DFT results

Calculations on interstitial F near the interface of amorphous HfO2 on amorphous InGaZn4O7 (6.1 Å into the amorphous InGaZn4O7 from interface 1, bonded to 1 In + 1 Zn at charge -1) with hybrid DFT (HSE06) (remark: one site in one model; shallow levels aren't counted) yield a charge state stable throughout the band gap of amorphous InGaZn₄O₇ of -1 e. Calculations on Zn replacing Al near the interface of an amorphous Al₂O₃ layer on amorphous InGaZn₄O₇ (distance to interface 2 = 0.9 Å, in a-Al₂O₃, O coordination number 5) with DFT (r2SCAN) (remark: one site in one model; shallow levels aren't counted) yield a charge state stable throughout the band gap of amorphous InGaZn₄O₇ of -1 e.